As2O3 (P212121) was studied in r2SCAN+D4, where its mass density equals 3.96 g/cc. In experiments on As2O3 (octahedral, Fd-3m), the density is 3.85 g/cm³ (single crystal).
Within GGA-PBE, monoclinic NaMn₃O₆ (C2/m, no. 12) is found to have a mass density of 3.68 g/cc and a cohesive energy E_c of 4.88 eV per atom.
monoclinic CuMnGaS₃ (Cm, no. 8) was studied in r²SCAN, where its mass density equals 4.03 g/cc, its energy relative to competing phases equals 22 meV per atom and its cohesive energy E_c equals 3.96 eV per atom.
Within GGA-PBE, Yb3BiN (Pm-3m) is found to have a mass density of 10.78 g/cc, a cohesive energy E_c of 3.57 eV per atom and a density of states at the Fermi level of 0.93 per eV per atom.
Cs2Te (Pnma) (no spin) was studied in r²SCAN, where its mass density equals 4.09 g/cc and its cohesive energy E_c equals 2.45 eV per atom. Measurements on Cs2Te (Pnma) find a density of 4.3 g/cm³ (pycnometric).
Within r²SCAN, cubic K₂MgGe₄ (F-43m, no. 216) is found to have a mass density of 3.07 g/cc and a cohesive energy E_c of 2.86 eV per atom.
Ba2TbNbO6 (I4/m) was studied in r²SCAN, where its mass density equals 6.80 g/cc and its energy relative to competing phases equals -64 meV per atom.
hexagonal V₃SiB₄ (P-6m2, no. 187) was studied in r²SCAN, where its mass density equals 5.07 g/cc, its energy relative to competing phases equals 44 meV per atom, its cohesive energy E_c equals 6.15 eV per atom and its density of states at the Fermi level equals 0.34 per eV per atom.
Within GGA-PBE, monoclinic Ba₂SiSe₄ (P2₁/m, no. 11) is found to have a mass density of 4.68 g/cc, an energy relative to competing phases of -92 meV per atom and a cohesive energy E_c of 4.17 eV per atom. When Ba2SiSe4 (P21/m) is measured, the density is 4.9 g/cm³ (monoclinic, calculated from X-ray cell).
K2V3O8 (P4bm) was studied in r2SCAN+U, where its mass density equals 2.87 g/cc and its energy relative to competing phases equals -17 meV per atom.
BaCa2P2 (I4/mmm) was studied in r²SCAN, where its mass density equals 3.05 g/cc, its energy relative to competing phases equals 204 meV per atom and its cohesive energy E_c equals 3.75 eV per atom.
Within r²SCAN, orthorhombic EuCuIn₄ (Cmcm, no. 63) is found to have a mass density of 7.96 g/cc, an energy relative to competing phases of -9 meV per atom, a cohesive energy E_c of 2.98 eV per atom and a density of states at the Fermi level of 0.34 per eV per atom.
Within r²SCAN, trigonal LiCuAuSn (P-3m1, no. 164) is found to have a mass density of 9.45 g/cc, an energy relative to competing phases of 50 meV per atom, a cohesive energy E_c of 3.31 eV per atom and a density of states at the Fermi level of 0.21 per eV per atom.
Within r2SCAN+U+rVV10, TlFeCl3 (Cmmm) is found to have a mass density of 5.13 g/cc and an energy relative to competing phases of 28 meV per atom.
SrI2 (Fd-3m) was studied in r2SCAN+rVV10, where its mass density equals 4.01 g/cc, its energy relative to competing phases equals 26 meV per atom and its cohesive energy E_c equals 3.54 eV per atom. Experimentally, SrI2 (Pbca) has a density of 4.55 g/cm³ and a cohesive energy of 225.5 kcal/mol.
orthorhombic MnFeAs (Pnma, no. 62) was studied in GGA-PBE, where its mass density equals 7.91 g/cc, its energy relative to competing phases equals 30 meV per atom, its cohesive energy E_c equals 4.08 eV per atom and its density of states at the Fermi level equals 0.69 per eV per atom.
Within r²SCAN, Rb2HgSe2 (Ibam) is found to have a mass density of 4.90 g/cc, an energy relative to competing phases of -30 meV per atom and a cohesive energy E_c of 2.40 eV per atom.
Within r²SCAN, triclinic Cu₂V₄O₁₁ (P-1, no. 2) is found to have a mass density of 4.03 g/cc, an energy relative to competing phases of 85 meV per atom, a cohesive energy E_c of 5.46 eV per atom and a density of states at the Fermi level of 0.24 per eV per atom.
Within r²SCAN, AlB2-type zirconium diboride (P6/mmm, no. 191) is found to have a mass density of 6.07 g/cc, a cohesive energy E_c of 7.09 eV per atom and a density of states at the Fermi level of 0.09 per eV per atom. In experiments on it, the density is 6.1 g/cm³ (hexagonal, hP3) and the cohesive energy is 484.15 kcal/mol (derived from the formation enthalpy).
lacunar spinel GaMo₄S₈ (F-43m, no. 216) was studied in GGA-PBE, where its mass density equals 4.99 g/cc, its energy relative to competing phases equals 43 meV per atom, its cohesive energy E_c equals 4.81 eV per atom and its density of states at the Fermi level equals 0.78 per eV per atom.
Within r²SCAN, hexagonal GdNiSi (P-6m2, no. 187) is found to have a mass density of 7.27 g/cc, an energy relative to competing phases of 25 meV per atom, a cohesive energy E_c of 5.20 eV per atom and a density of states at the Fermi level of 0.81 per eV per atom.
trigonal beryllium molybdate (P3₁21, no. 152) was studied in r²SCAN, where its mass density equals 3.27 g/cc, its energy relative to competing phases equals 4 meV per atom and its cohesive energy E_c equals 5.83 eV per atom.
Within r²SCAN, La2Os2Rh3B4 (Fmmm) is found to have a mass density of 10.59 g/cc, an energy relative to competing phases of -13 meV per atom, a cohesive energy E_c of 6.58 eV per atom and a density of states at the Fermi level of 0.39 per eV per atom.
Within r2SCAN+U+rVV10, monoclinic CoTiCl₅ (C2/m, no. 12) is found to have a mass density of 2.97 g/cc and an energy relative to competing phases of 9 meV per atom.
orthorhombic KTcCuH₉ (Amm2, no. 38) was studied in r²SCAN, where its mass density equals 3.12 g/cc and its cohesive energy E_c equals 2.77 eV per atom.
Within r²SCAN, tetragonal LiFe₂Co₄Al (P4/mmm, no. 123) is found to have a mass density of 7.12 g/cc, an energy relative to competing phases of 152 meV per atom, a cohesive energy E_c of 4.28 eV per atom and a density of states at the Fermi level of 0.76 per eV per atom.
B20 cobalt monogermanide (P2₁3, no. 198) was studied in r²SCAN, where its mass density equals 9.05 g/cc, its energy relative to competing phases equals 84 meV per atom, its cohesive energy E_c equals 4.32 eV per atom and its density of states at the Fermi level equals 0.25 per eV per atom. In the lab, CoGe (Ni3Sn4 type, C2/m) shows a density of 8.24 g/cm³ (pycnometric).
CsSnI3 (Pnma) was studied in r²SCAN, where its mass density equals 4.44 g/cc, its energy relative to competing phases equals 6 meV per atom and its cohesive energy E_c equals 2.61 eV per atom.
monoclinic Na₂MnGeO₄ (Pc, no. 7) was studied in r2SCAN+rVV10, where its mass density equals 3.62 g/cc, its energy relative to competing phases equals 12 meV per atom and its cohesive energy E_c equals 4.62 eV per atom.
tetragonal KLaMn₂Ge₂ (P4/nmm, no. 129) was studied in r²SCAN, where its mass density equals 4.91 g/cc, its energy relative to competing phases equals 100 meV per atom, its cohesive energy E_c equals 3.61 eV per atom and its density of states at the Fermi level equals 0.33 per eV per atom.
monoclinic NaCuMnSe₂ (P2₁/m, no. 11) was studied in r²SCAN, where its mass density equals 4.79 g/cc and its cohesive energy E_c equals 3.50 eV per atom.
CsAu4Sn2 (Cmme) was studied in r²SCAN, where its mass density equals 9.22 g/cc, its cohesive energy E_c equals 3.14 eV per atom and its density of states at the Fermi level equals 0.46 per eV per atom.